Simulation summary

PBE+D3(BJ) gives MoWS$_{4}$ [Pm] an average of the 8 shortest interatomic distances from the Mo site of 2.520 Å.